1. non-crystalline InGaZnO4, Zn atom (bonded to 4 O; 3.53 Å from the defect) at an O vacancy holding one H (charge +1; as H on metal; the missing O was bonded to 1 In, 2 Ga and 1 Zn; nearest metals Zn at 2.0 Å, Ga at 2.2 Å, In at 2.3 Å, Zn at 3.3 Å and Ga at 3.4 Å): DFT-r2SCAN (remark: not checked against measurements; a learned potential made the glass; includes a lasting rearrangement of the glass; without the cell's charged background, about 0.2 eV higher per unit of positive charge; with the core hole its sign may differ) Zn 1s BE shift (initial state only) vs. mean Zn BE of the defect-free film 0.24 eV, Zn 1s binding energy shift without final-state effects, relative to the same atom in the absence of the defect 0.12 eV
2. amorphous In-Ga-Zn-O (In:Ga:Zn = 3:1:2), Zn atom (bonded to 4 O; 2.35 Å from the defect) at interstitial H (charge +1; as a hydroxyl; nearest metals Zn at 2.3 Å, Zn at 2.3 Å, Zn at 2.5 Å, In at 2.6 Å and In at 2.7 Å): DFT-r2SCAN (remark: not checked against measurements; a learned potential made the glass; without the cell's charged background, about 0.2 eV higher per unit of positive charge; with the core hole its sign may differ) Zn 1s BE shift (initial state only) vs. mean Zn BE of the defect-free film 0.18 eV, Zn 1s binding energy shift without final-state effects, relative to the same atom in the absence of the defect 0.23 eV
3. amorphous In-Ga-Zn-O (In:Ga:Zn = 1:3:6), Zn atom (bonded to 5 O; 3.29 Å from the defect) at an O vacancy holding one H (charge +1; as H on metal; the missing O was bonded to 1 In, 1 Ga and 1 Zn; nearest metals Ga at 2.0 Å, Zn at 2.3 Å, In at 2.7 Å, Zn at 3.3 Å and Zn at 3.5 Å): DFT-r2SCAN (remark: not checked against measurements; a learned potential made the glass; includes a lasting rearrangement of the glass; without the cell's charged background, about 0.2 eV higher per unit of positive charge; with the core hole its sign may differ) Zn 1s BE shift (initial state only) vs. mean Zn BE of the defect-free film 0.00 eV, Zn 1s binding energy shift without final-state effects, relative to the same atom in the absence of the defect -0.09 eV
4. amorphous In-Ga-Zn-O (In:Ga:Zn = 2:2:1), Zn atom (bonded to 4 O; 3.38 Å from the defect) at interstitial H (charge +1; as a hydroxyl; nearest metals Zn at 2.3 Å, Zn at 2.5 Å, In at 2.7 Å, Ga at 2.9 Å and Ga at 3.0 Å): DFT-r2SCAN (remark: not checked against measurements; a learned potential made the glass; includes a lasting rearrangement of the glass; without the cell's charged background, about 0.2 eV higher per unit of positive charge; with the core hole its sign may differ) Zn 1s BE shift (initial state only) vs. mean Zn BE of the defect-free film 0.17 eV, Zn 1s binding energy shift without final-state effects, relative to the same atom in the absence of the defect 0.12 eV
5. amorphous Ga-Zn-O with Ga:Zn = 2:1, Zn atom (bonded to 4 O; 3.62 Å from the defect) at an O vacancy holding one H (charge +1; as H on metal; the missing O was bonded to 2 Ga and 1 Zn; nearest metals Ga at 1.8 Å, Zn at 2.0 Å, Ga at 2.5 Å, Zn at 3.1 Å and Ga at 3.3 Å): DFT-r2SCAN (remark: not checked against measurements; a learned potential made the glass; without the cell's charged background, about 0.2 eV higher per unit of positive charge; with the core hole its sign may differ) Zn 1s BE shift (initial state only) vs. mean Zn BE of the defect-free film 0.22 eV, Zn 1s binding energy shift without final-state effects, relative to the same atom in the absence of the defect 0.00 eV
6. amorphous Ga-Zn-O with Ga:Zn = 1:5, Zn atom (with a share of the trapped electrons; neighbours O at 2.05, 2.07 and 2.21 Å; nearest metal Zn at 2.50 Å; 2.33 Å from the defect) at interstitial H (charge -1; as a hydroxyl; nearest metals Zn at 2.3 Å, Zn at 2.4 Å, Ga at 2.5 Å, Zn at 2.5 Å and Zn at 2.6 Å): DFT-r2SCAN (remark: not checked against measurements; a learned potential made the glass; it may ionize in a larger cell; metals trap two of the electrons, and in HSE06 such forms are almost never as stable as charge +1; includes a lasting rearrangement of the glass; without the cell's charged background, about 0.2 eV higher per unit of positive charge; with the core hole its sign may differ) Zn 1s BE shift (initial state only) vs. mean Zn BE of the defect-free film 0.64 eV, Zn 1s binding energy shift without final-state effects, relative to the same atom in the absence of the defect 0.67 eV
7. amorphous In-Ga-Zn-O (In:Ga:Zn = 2:1:3), Zn atom (bonded to 4 O; to 5 O without the defect; 2.19 Å from the defect) at an O vacancy (charge +2; the missing O was bonded to 1 In, 1 Ga and 2 Zn; nearest metals Zn at 2.1 Å, Zn at 2.2 Å, In at 2.4 Å, Ga at 2.5 Å and In at 3.0 Å): DFT-r2SCAN (remark: not checked against measurements; a learned potential made the glass; without the cell's charged background, about 0.2 eV higher per unit of positive charge; with the core hole its sign may differ) Zn 1s BE shift (initial state only) vs. mean Zn BE of the defect-free film 0.73 eV, Zn 1s binding energy shift without final-state effects, relative to the same atom in the absence of the defect 0.65 eV
8. amorphous In-Ga-Zn-O (In:Ga:Zn = 4:2:3), Zn atom (neighbours O at 1.92, 1.98, 2.13 and 2.29 Å; H at 1.69 Å; nearest metal Ga at 2.99 Å; 1.69 Å from the defect) at interstitial H (charge -1; as H on metal; nearest metals Zn at 1.7 Å, In at 2.0 Å, Ga at 2.5 Å, Zn at 3.0 Å and In at 3.1 Å): DFT-r2SCAN (remark: not checked against measurements; a learned potential made the glass; usually not the lowest form at this charge; includes a lasting rearrangement of the glass; without the cell's charged background, about 0.2 eV higher per unit of positive charge; with the core hole its sign may differ) Zn 1s BE shift (initial state only) vs. mean Zn BE of the defect-free film 0.21 eV, Zn 1s binding energy shift without final-state effects, relative to the same atom in the absence of the defect -0.09 eV
9. amorphous In-Zn-O with In:Zn = 1:3, Zn atom (bonded to 4 O; 3.72 Å from the defect) at an O vacancy holding one H (charge +1; as H on metal; the missing O was bonded to 2 In and 2 Zn; nearest metals Zn at 1.8 Å, In at 2.2 Å, In at 2.4 Å, Zn at 2.6 Å and Zn at 3.0 Å): DFT-r2SCAN (remark: not checked against measurements; a learned potential made the glass; without the cell's charged background, about 0.2 eV higher per unit of positive charge; with the core hole its sign may differ) Zn 1s BE shift (initial state only) vs. mean Zn BE of the defect-free film 0.22 eV, Zn 1s binding energy shift without final-state effects, relative to the same atom in the absence of the defect -0.03 eV
10. amorphous In-Ga-Zn-O (In:Ga:Zn = 1:1:2), Zn atom (bonded to 5 O; 3.33 Å from the defect) at interstitial H (charge +1; as a hydroxyl; nearest metals In at 2.5 Å, In at 2.6 Å, Zn at 2.7 Å, In at 2.8 Å and Zn at 2.8 Å): DFT-r2SCAN (remark: not checked against measurements; a learned potential made the glass; without the cell's charged background, about 0.2 eV higher per unit of positive charge; with the core hole its sign may differ) Zn 1s BE shift (initial state only) vs. mean Zn BE of the defect-free film -0.12 eV, Zn 1s binding energy shift without final-state effects, relative to the same atom in the absence of the defect 0.06 eV
11. amorphous In-Ga-Zn-O (In:Ga:Zn = 1:1:4), Zn atom (bonded to 5 O; to 4 O without the defect; 2.43 Å from the defect) at interstitial H (charge +1; as a hydroxyl; nearest metals Zn at 2.3 Å, Zn at 2.4 Å, Zn at 2.4 Å, Zn at 2.6 Å and Zn at 2.7 Å): DFT-r2SCAN (remark: not checked against measurements; a learned potential made the glass; includes a lasting rearrangement of the glass; without the cell's charged background, about 0.2 eV higher per unit of positive charge; with the core hole its sign may differ) Zn 1s BE shift (initial state only) vs. mean Zn BE of the defect-free film -0.23 eV, Zn 1s binding energy shift without final-state effects, relative to the same atom in the absence of the defect -0.02 eV
12. amorphous In-Ga-Zn-O (In:Ga:Zn = 5:1:6), Zn atom (bonded to 4 O; 2.80 Å from the defect) at an O vacancy (charge +2; the missing O was bonded to 1 In, 1 Ga and 2 Zn; nearest metals In at 2.2 Å, Zn at 2.6 Å, Zn at 2.8 Å, Ga at 2.9 Å and Zn at 3.0 Å): DFT-r2SCAN (remark: not checked against measurements; a learned potential made the glass; the structure isn't a minimum in HSE06; without the cell's charged background, about 0.2 eV higher per unit of positive charge; with the core hole its sign may differ) Zn 1s BE shift (initial state only) vs. mean Zn BE of the defect-free film 0.55 eV, Zn 1s binding energy shift without final-state effects, relative to the same atom in the absence of the defect 0.22 eV
13. amorphous Ga-Zn-O with Ga:Zn = 1:2, Zn atom (bonded to 4 O; 2.35 Å from the defect) at an O vacancy holding one H (charge -1; as H on metal; the missing O was bonded to 4 Zn; nearest metals Zn at 1.6 Å, Zn at 1.8 Å, Zn at 1.9 Å, Zn at 2.1 Å and Zn at 2.9 Å): DFT-r2SCAN (remark: not checked against measurements; a learned potential made the glass; it may ionize in a larger cell; metals trap two of the electrons, and in HSE06 such forms are almost never as stable as charge +1; without the cell's charged background, about 0.2 eV higher per unit of positive charge; with the core hole its sign may differ) Zn 1s BE shift (initial state only) vs. mean Zn BE of the defect-free film -0.12 eV, Zn 1s binding energy shift without final-state effects, relative to the same atom in the absence of the defect -0.12 eV
14. amorphous In-Zn-O with In:Zn = 1:5, Zn atom (bonded to 5 O; 2.81 Å from the defect) (the higher in shift of 2 such) at interstitial H (charge +1; as a hydroxyl; nearest metals Zn at 2.4 Å, In at 2.8 Å, Zn at 2.8 Å, Zn at 2.8 Å and In at 2.9 Å): DFT-r2SCAN (remark: not checked against measurements; a learned potential made the glass; includes a lasting rearrangement of the glass; without the cell's charged background, about 0.2 eV higher per unit of positive charge; with the core hole its sign may differ) Zn 1s BE shift (initial state only) vs. mean Zn BE of the defect-free film 0.07 eV, Zn 1s binding energy shift without final-state effects, relative to the same atom in the absence of the defect 0.08 eV
15. amorphous In-Ga-Zn oxide (In:Ga:Zn = 5:1:3), Zn atom (bonded to 4 O; 3.54 Å from the defect) at an O vacancy (charge +2; the missing O was bonded to 2 In, 1 Ga and 1 Zn; nearest metals In at 2.3 Å, In at 2.3 Å, Zn at 2.5 Å, Ga at 2.9 Å and In at 3.3 Å): DFT-r2SCAN (remark: not checked against measurements; a learned potential made the glass; the structure isn't a minimum in HSE06; includes a lasting rearrangement of the glass; without the cell's charged background, about 0.2 eV higher per unit of positive charge; with the core hole its sign may differ) Zn 1s BE shift (initial state only) vs. mean Zn BE of the defect-free film 0.15 eV, Zn 1s binding energy shift without final-state effects, relative to the same atom in the absence of the defect 0.19 eV
16. amorphous Ga-Zn-O with Ga:Zn = 1:1, Zn atom (bonded to 5 O; to 4 O without the defect; 2.49 Å from the defect) at interstitial H (charge +1; as a hydroxyl; nearest metals Ga at 2.2 Å, Zn at 2.4 Å, Zn at 2.5 Å, Zn at 2.6 Å and Ga at 2.7 Å): DFT-r2SCAN (remark: not checked against measurements; a learned potential made the glass; without the cell's charged background, about 0.2 eV higher per unit of positive charge; with the core hole its sign may differ) Zn 1s BE shift (initial state only) vs. mean Zn BE of the defect-free film 0.30 eV, Zn 1s binding energy shift without final-state effects, relative to the same atom in the absence of the defect 0.32 eV
17. amorphous In-Ga-Zn oxide (In:Ga:Zn = 2:3:1), Zn atom (bonded to 4 O; 3.52 Å from the defect) at an O vacancy holding one H (charge -1; as H on metal; the missing O was bonded to 1 In and 2 Ga; nearest metals Ga at 2.0 Å, In at 2.1 Å, Ga at 2.2 Å, Ga at 2.6 Å and Ga at 3.4 Å): DFT-r2SCAN (remark: not checked against measurements; a learned potential made the glass; it may ionize in a larger cell; metals trap two of the electrons, and in HSE06 such forms are almost never as stable as charge +1; without the cell's charged background, about 0.2 eV higher per unit of positive charge; with the core hole its sign may differ) Zn 1s BE shift (initial state only) vs. mean Zn BE of the defect-free film 0.04 eV, Zn 1s binding energy shift without final-state effects, relative to the same atom in the absence of the defect 0.12 eV
18. amorphous In-Ga-Zn-O (In:Ga:Zn = 1:2:1), Zn atom (bonded to 4 O; 3.50 Å from the defect) at an O vacancy (charge +2; the missing O was bonded to 3 Ga; nearest metals Ga at 2.5 Å, Ga at 2.6 Å, Ga at 2.8 Å, Zn at 3.5 Å and Ga at 3.6 Å): DFT-r2SCAN (remark: not checked against measurements; a learned potential made the glass; includes a lasting rearrangement of the glass; without the cell's charged background, about 0.2 eV higher per unit of positive charge; with the core hole its sign may differ) Zn 1s BE shift (initial state only) vs. mean Zn BE of the defect-free film -0.14 eV, Zn 1s binding energy shift without final-state effects, relative to the same atom in the absence of the defect -0.13 eV
19. amorphous In-Ga-Zn-O (In:Ga:Zn = 2:1:2), Zn atom (bonded to 5 O; 3.82 Å from the defect) at interstitial H (charge -1; as H on metal; nearest metals Zn at 1.5 Å, Zn at 1.9 Å, Zn at 2.3 Å, In at 2.7 Å and Zn at 3.3 Å): DFT-r2SCAN (remark: not checked against measurements; a learned potential made the glass; usually not the lowest form at this charge; includes a lasting rearrangement of the glass; without the cell's charged background, about 0.2 eV higher per unit of positive charge; with the core hole its sign may differ) Zn 1s BE shift (initial state only) vs. mean Zn BE of the defect-free film -0.06 eV, Zn 1s binding energy shift without final-state effects, relative to the same atom in the absence of the defect 0.24 eV
20. amorphous In-Zn-O with In:Zn = 1:1, Zn atom (bonded to 4 O; 2.46 Å from the defect) at interstitial H (charge +1; as a hydroxyl; nearest metals Zn at 2.5 Å, In at 2.6 Å, In at 2.6 Å, Zn at 2.6 Å and Zn at 2.9 Å): DFT-r2SCAN (remark: not checked against measurements; a learned potential made the glass; includes a lasting rearrangement of the glass; without the cell's charged background, about 0.2 eV higher per unit of positive charge; with the core hole its sign may differ) Zn 1s BE shift (initial state only) vs. mean Zn BE of the defect-free film 0.19 eV, Zn 1s binding energy shift without final-state effects, relative to the same atom in the absence of the defect 0.12 eV
21. amorphous In-Ga-Zn-O (In:Ga:Zn = 1:3:2), Zn atom (bonded to 4 O; 2.57 Å from the defect) at interstitial H (charge -1; as a hydroxyl; nearest metals Ga at 2.3 Å, Zn at 2.6 Å, Ga at 2.7 Å, Zn at 2.9 Å and Zn at 3.3 Å): DFT-r2SCAN (remark: not checked against measurements; a learned potential made the glass; metals trap two of the electrons, and in HSE06 such forms are almost never as stable as charge +1; without the cell's charged background, about 0.2 eV higher per unit of positive charge; with the core hole its sign may differ) Zn 1s BE shift (initial state only) vs. mean Zn BE of the defect-free film 0.19 eV, Zn 1s binding energy shift without final-state effects, relative to the same atom in the absence of the defect 0.30 eV